Simulation summary

Q: What does HSE06 ΔSCF on r2SCAN geometries give for S on Ge's site next to S on Ge's site in diamond-cubic Ge in Fd-3m (at the measured lattice, charge +2, atom: Ge with 1 S at 2.39 Å and 3 Ge at 2.43 to 2.47 Å, 2.4 Å from the defect) (remark: such values missed their lab check; one k-point can split like atoms by about 0.3 eV)?
A: The change in germanium 2p binding energy from its perfect-crystal value is 0.98 eV.

Task: estimate the PBEsol ΔSCF on r2SCAN geometries result for the (Ge_Si–Li_i) defect complex in quartz (SiO2) in P3221 (charge -1, atom: Ge with 3 O at 1.86 to 1.94 Å, part of the defect) (remark: such values missed their lab check).
Answer: Ge 2p core-level shift with respect to Ge_Si in the 0 charge state -2.95 eV

Task: estimate the HSE06 ΔSCF on r2SCAN geometries result for Ge on Y's site next to interstitial O in cubic Y2O3 in Ia-3 (charge +1, on the Y site with 6 O at 2.25 to 2.33 Å, atom: Ge with 5 O at 1.82 to 1.99 Å, part of the defect) (remark: such values missed their lab check).
Answer: Ge 2p core-level shift with respect to Ge_Y in the +1 charge state 0.08 eV

Q: What does HSE06 ΔSCF give for a Ge atom (bonded to 3 Si at 2.38 to 2.42 Å and 1 Ge at 2.43 Å; 3.8 Å from the defect's centre; 0.7 Å into the Si0.5Ge0.5 from the interface) at a Ge vacancy (charge -1; spin moment 1 μB; 3.5 Å into the Si0.5Ge0.5 from the interface) in a stack of pseudomorphic Si0.5Ge0.5 on Si(001) (remark: atoms' shifts narrowly missed their lab check; one small model of the interface; the mean of any spin-split line)?
A: The Ge 2p CLS vs. the mean BE in the defect-free Si0.5Ge0.5 interior is -0.34 eV.